Calculated properties

## clean Pt(111) single-crystal surface, ordered monolayer of the phosphonic acid C11H26NO3P (R-PO(OH)2 → RPO3H* + ½ H2, R = 11-aminoundecyl), Γ = 3.75 molecules nm⁻², 1/cell
BEEF-vdW on rev-vdW-DF2 geometries results
remark: this kind of calculation missed its lab check; such changes were mostly too negative
WF shift vs. uncoated substrate: -2.20 eV

## tetragonal perovskite PbTiO3, Bi substitutional on Pb
HSE06 results
remark: spin-orbit coupling matters here, and is left out; the host's gap is unsure; this method missed its lab check
transition level ε(1+/0) measured down from the CBM: 0.35 eV

## ligand redistribution MoF5(g) + AlH(CH3)2(g) → MoHF4(g) + Al(CH3)2F(g)
CCSD(T)//ωB97X-D3(BJ) results
remark: not checked against measurements
enthalpy change from reactants to products at 298 K: -115.8 kJ mol⁻¹

## gaseous Y(vinyl)Cl2, name: dichloro(vinyl)yttrium
G0W0@ωB97X-D3(BJ)//ωB97X-D3(BJ) results
remark: not checked against measurements
binding energy of the occupied level numbered 13 from the HOMO, degenerate sets counted once: 33.4 eV

## reactant complex (RC) for RhCl3 + CH3C(O)OH → Rh(CH3C(O)O)Cl2 + HCl (protolysis, gas phase), spin singlet
ωB97X-D3(BJ) results
H-Cl internuclear distance for the bond formed in going from reactants to products: 2.11 angstrom
H–Cl Mayer BO (bond made in the reaction): 0.14

## magnesium oxide MgO, vacancy-Ga pair (V_O–Ga_Mg), charge 0, spin 1/2, about C4v symmetry, nucleus: O with 5 Mg at 2.09 to 2.10 Å and 1 Ga at 2.34 Å, 2.34 Å from the atom with the most spin
r2SCAN on HSE06 geometries results
CQ(¹⁷O): -1.05 MHz
Voronoi atomic spin population ρ: 0.044 electrons

## monoclinic ZrO2, La-La pair (La_Zr–La_Zr), charge -1, spin 1/2, about C1 symmetry, nucleus: La with 7 O at 2.21 to 2.54 Å, part of the defect, 2.54 Å from the atom with the most spin
r2SCAN on HSE06 geometries results
remark: this charge is never the stable one; the isotropic part lacks core polarization
¹³⁹La isotropic hyperfine coupling constant: 31.8 MHz
lanthanum-139 axial hyperfine parameter b (with A∥ = a + 2b): 17.7 MHz

## gas-phase silylation reaction HfI4 + Si2Cl6 → Hf(SiCl3)I3 + SiCl3I
transition-state theory with Eckart tunneling on ωB97M-V//ωB97X-D3(BJ) results
remark: not checked against measurements
log10 P_rxn (per collision, T = 100 °C, high-pressure limit): -32.1
log10 P_rxn (per collision, T = 200 °C, high-pressure limit): -26.6
log10 P_rxn (per collision, T = 300 °C, high-pressure limit): -23.0
log10 P_rxn (per collision, T = 400 °C, high-pressure limit): -20.5

## CH2C(CH)N(ads) → CH2CCH(ads) + N(ads) on Al/Cu-terminated θ-CuAl2(101)
optB88-vdW//rev-vdW-DF2 results
remark: the same calculation in rev-vdW-DF2 missed its lab check; the surface itself rearranges
activation energy (Ea) relative to the adsorbed reactant state: 0.92 eV

## elementary step Si2Cl6* → SiCl2SiCl3* + Cl* on the Cl-precovered (7.8 per nm²) Si-terminated NbSi2(10-12) surface, 1.53 nm² of surface per periodic cell
r2SCAN+rVV10//rev-vdW-DF2 results
remark: the same calculation in rev-vdW-DF2 missed its lab check on clean surfaces' barriers; the surface itself rearranges; the layer rearranges into a lower form than its reference; counts from the reactant's rearranged layer; only an estimate, as no saddle converged
activation energy (Ea) relative to the adsorbed reactant state: 2.56 eV

## hydroxylated α-quartz SiO2(0001) (9.7 geminal silanols/nm²), ordered monolayer of the silanetriol C11H27NO3Si (O-H* + R-Si(OH)3 → O-Si(OH)2R* + H2O, R = 11-aminoundecyl)
optB88-vdW on rev-vdW-DF2 geometries results
remark: this kind of calculation missed its lab check; the silanes aren't cross-linked; at one density or more, includes a rearrangement of the surface
most favorable packing density by energy per molecule (3.25 or 4.87): 4.87 molecules/nm²

## α-Al2O3 in R-3c, F on O's site next to Zr on Al's site, in its lowest form at each charge
HSE06 results
remark: not checked against measurements
trace of the relaxation volume tensor for q = -1, EF at the VBM: 16.1 Å³
relaxation volume in charge state -1 with the Fermi level at the conduction band minimum: 7.9 Å³

## elementary step AlH(CH3)2* → Al(CH3)2* + H* on the Al/Ni-terminated NiAl(110) surface precovered by 1.2 iPr-amd nm⁻², 1.64 nm² cell, iPr-amd: N,N'-diisopropylacetamidinate
r2SCAN+rVV10//rev-vdW-DF2 results
remark: the same calculation in rev-vdW-DF2 missed its lab check on clean surfaces' barriers; the clean surface's cell may differ in width
ΔΔE_TS (covered − clean, each vs. gas phase): 0.11 eV

## amorphous GaZnO_x (Ga/Zn = 1/5), Zn atom (neighbours O at 1.96, 1.97 and 2.22 Å; nearest metal Zn at 2.60 Å; 2.19 Å from the defect) with the most spin in its sphere at an O vacancy holding one H (charge 0; as H on metal; the missing O was bonded to 4 Zn; nearest metals Zn at 1.9 Å, Zn at 1.9 Å, Zn at 2.2 Å, Zn at 2.7 Å and Zn at 2.9 Å)
LAK on r2SCAN geometries results
remark: not checked against measurements; a learned potential made the glass; it may ionize in a larger cell; the isotropic part lacks core polarization; this form is never the stable one in HSE06
⁶⁷Zn Fermi contact coupling constant: 350 MHz
smallest-magnitude principal value of the ⁶⁷Zn hyperfine tensor: 338 MHz
intermediate-magnitude principal value of the ⁶⁷Zn hyperfine tensor: 342 MHz
principal ⁶⁷Zn hyperfine coupling constant of largest magnitude: 370 MHz

## cubic nickel silicide Ni3Si in Pm-3m, vacancy-mediated migration of Cr, substitutional on the Ni site, paired with V_Ni
r²SCAN results
QTAIM (Bader) net atomic charge of Cr at the saddle point: 0.78 e
magnetic moment of Cr at the transition state: 2.69 Bohr magnetons
V_rel (saddle point): 2.8 Å³
minimum Cr-Ni distance at the transition state: 2.43 angstrom
minimum Cr-Si distance at the transition state: 2.49 angstrom

## (10-14) FeCl2, reaction Fe(CO)* + CO(g) → Fe(CO)2* at a top Fe atom (originally bonded to 5 Cl), simulation cell with a 1.50 nm² cross-section parallel to the surface
HSE06-D3(BJ)//r2SCAN+rVV10 results
remark: not checked against measurements; another spin state is close in energy
ΔE of ligand uptake: 1.04 eV